When the reaction Ru(EtCp)* + H2 → RuH(EtCp)* + H* (with that H on an atom that held the fragment) on amorphous Si3N4 with 4.3 NH2 and 4.3 NH per nm², carrying the product of N-H* + Ru(EtCp)(dmpd) → N-Ru(EtCp)* + Hdmpd (A = 1.16 nm² per cell) is calculated with ωB97M-V//r2SCAN+rVV10 (remark: not checked against measurements; its edge-sharing tetrahedra may be unusually reactive; one patch of a glass that a learned potential made; the precursor's own reaction is doubtful; the reference surface relaxed to a lower form; the slab has a lower form), the ΔEr for forming the adsorbed products from the non-interacting reactants is -0.47 eV. When the dissociation of adsorbed CH2CC into adsorbed CHCC and H on Rh(211) is calculated with RPBE//rev-vdW-DF2 (remark: not checked against measurements), the reaction energy with each species adsorbed separately is 0.38 eV. When the reaction cyclo[C(CH2CH3)CH2CH2CHCH]* → EtCpH* + H* on Co(0001) (EtCpH: 1-ethylcyclopentadiene) is calculated with rev-vdW-DF2 (remark: not checked against measurements), the reaction energy with each species adsorbed separately is -0.36 eV. We ran r2SCAN+rVV10 on the reaction Ru(dmbd)(CO)3 → Ru(dmbd)(CO)2* + CO (Ru(dmbd)(CO)3 = tricarbonyl(2,3-dimethylbutadiene)ruthenium) on amorphous WO3 with an OH density of 4.1 nm⁻², as a model of native W oxide (A = 1.46 nm² per cell) (remark: not checked against measurements; one patch of a glass that a learned potential made) and found that its ΔEr for forming the adsorbed products from the non-interacting reactants is 0.68 eV, its ΔE, separated reactants → separated products is 0.84 eV and its byproduct desorption energy, E_des is 0.16 eV. When the dissociation of adsorbed BCl3 into adsorbed BCl2 and Cl on Ni(111) is calculated with optB88-vdW//rev-vdW-DF2 (remark: not checked against measurements), the reaction energy with each species adsorbed separately is -0.73 eV. We ran rev-vdW-DF2 on Mo(cyclo-C(CHCH3)CHCHCHCHCH)* → Mo* + cyclo-C(CHCH3)CHCHCHCHCH* on Mo(111) (remark: this method puts whole depositions too far uphill) and found that its reaction energy with each species adsorbed separately is 0.23 eV. We ran optB88-vdW//rev-vdW-DF2 on the elementary step cyclo[CCHCHCHCHCH]* + O* -> cyclo[CCCHCHCHCH]* + OH* on the Ru(0001) surface (remark: not checked against measurements) and found that its reaction energy with each species adsorbed separately is 0.99 eV. We ran r2SCAN+rVV10//rev-vdW-DF2 on B–N bond cleavage in adsorbed BN, leaving B* and N*, on CoSi2(111) with Si termination (remark: not checked against measurements; the surface itself rearranges) and found that its reaction energy with each species adsorbed separately is 1.42 eV. We ran rev-vdW-DF2 on the reaction CH3C(CH2)CH3* → CH3C(CH2)CH2* + H* on Al-terminated θ-CuAl2(001) (remark: not checked against measurements) and found that its reaction energy with each species adsorbed separately is 0.16 eV. We ran rev-vdW-DF2 on SiBrCl2* dissociation to SiBrCl* + Cl* over the hexagonal MoSi2(10-11) surface with Si termination (remark: not checked against measurements) and found that its reaction energy with each species adsorbed separately is -0.88 eV. When the ligand transfer F* + Si(CH3)3(NMe2) → NMe2* + SiF(CH3)3, which hands NMe2 to a top Hf atom (originally bonded to 5 F and 1 O) on amorphous HfO2 (6.7 F nm⁻²) (surface area of 1.19 nm² per cell) is calculated with RPBE//r2SCAN+rVV10 (remark: not checked against measurements; one patch of a glass that a learned potential made; the product has a lower form; the surface is metastable, as it has a lower form), the E_rxn, isolated reactants to isolated products is 0.12 eV and the reaction energy of the product desorption step is -0.56 eV. When the reaction O-H* + MoO2Cl2 → O-MoO2Cl* + HCl at a full inhibitor layer of butylphosphonic acid (bound by BuPO3H2 + OH* → PC4H10O3* + H2O; 3.4 per nm²), less one molecule per cell, on a-SiO2 (4.1 OH/nm²) (A = 1.45 nm² per cell) is calculated with HSE06-D3(BJ)//r2SCAN+rVV10 (remark: not checked against measurements; one patch of a glass that a learned potential made; the separated products may be too high; the slab has a lower form), the ΔE, separated reactants → separated products is -0.47 eV. When the reaction SiBrI3* → SiI3* + Br* on Si-terminated tetragonal WSi2(112) is calculated with RPBE//rev-vdW-DF2 (remark: not checked against measurements; an adsorbate has partly split), the reaction energy with each species adsorbed separately is -0.56 eV. When the reaction Al-O + NH3 → Al-NH2 + H-O of one molecule with one Al-O bond in amorphous Zr2Al2O7 (at one 1.78 Å bond picked as typical, with the attacked Al bonded to 5 O, and the leaving O to 2 Al and 1 Zr at angles of 95° and 136° to the bond) is calculated with rev-vdW-DF2 on r2SCAN+rVV10 geometries (remark: the same calculation in r2SCAN+rVV10 missed its lab check on reaction energies; a learned potential made the glass; other bonds change too; the search is unsure in glasses with a metal; the attacked bond doesn't fully break; includes a lasting rearrangement of the glass), the reaction energy ΔE referenced to the isolated molecule and the bare glass, negative if favorable is 1.91 eV. We ran r2SCAN+rVV10 on the ligand transfer O* + SF4 → O-SF3* + F*, which hands F to a top Ga atom (originally bonded to 3 O) on β-Ga2O3 (010), clean surface (surface area of 1.37 nm² per cell) (remark: not checked against measurements; the surface is metastable, as it has a lower form) and found that its reaction energy relative to the separated reactants is -2.34 eV. We ran r2SCAN+rVV10//rev-vdW-DF2 on the elementary step SiClI* → SiCl* + I* over the silicon-terminated (021) facet of C49-phase TiSi2 (axis convention a < c < b) (remark: not checked against measurements) and found that its reaction energy with each species adsorbed separately is -0.89 eV. When surface dissociation AlH2(N(CH3)3)* → AlH2* + N(CH3)3* on RhAl(110) with Al/Rh termination is calculated with RPBE//rev-vdW-DF2 (remark: this method puts whole depositions too far uphill), the reaction energy with each species adsorbed separately is 0.39 eV. When the reaction Ir(C2H4)2(Cp)* → Ir(cyclo[CCHCHCHCH])(C2H4)2* + H* on Al/Ir-terminated IrAl(110) is calculated with rev-vdW-DF2 (remark: this method puts whole depositions too far uphill), the reaction energy with each species adsorbed separately is -2.01 eV. When the etch step *W + *F → WF(g) (the W is an adatom, and takes F from the terrace) on W(110) with a terrace F density of 0.9 per nm² (surface area of 1.13 nm² per cell) is calculated with rev-vdW-DF2//r2SCAN+rVV10 (remark: not checked against measurements), the ΔE_reaction (product adsorbed, most stable form found) is -0.63 eV. When the reaction BuSH → SBu* + H* (by S-H scission; BuSH = butanethiol) on amorphous InGaZnO4 with 6.9 OH per nm² (1.16 nm² cell) is calculated with rev-vdW-DF2//r2SCAN+rVV10 (remark: not checked against measurements; one patch of a glass that a learned potential made; the slab has a lower form), the ΔEr for forming the adsorbed products from the non-interacting reactants is -1.63 eV. We ran RPBE//rev-vdW-DF2 on the reaction HfNCl2* → HfNCl* + Cl* on Hf/N-terminated HfN(100) (remark: this method puts whole depositions too far uphill; the program warned about an electronic state) and found that its reaction energy with each species adsorbed separately is 0.27 eV. When the surface reaction Ti(CH3)Cl3* + AlI2* → Ti(CH3)Cl2* + AlClI2* on the Al-terminated γ-TiAl(110) surface is calculated with rev-vdW-DF2 (remark: this method puts whole depositions too far uphill), the reaction energy with each species adsorbed separately is 0.39 eV. We ran r2SCAN+rVV10//rev-vdW-DF2 on the reaction C6H6* → cyclo[CCHCHCHCHCH]* + H* on N/Ti-terminated TiN(100) (remark: not checked against measurements) and found that its reaction energy with each species adsorbed separately is 0.93 eV. We ran rev-vdW-DF2 on the dissociation of adsorbed AlH(CH3)2 into adsorbed Al(CH3)2 and H on the Al/Sc-terminated Al3Sc(111) surface (remark: this method puts whole depositions too far uphill) and found that its reaction energy with each species adsorbed separately is -0.30 eV.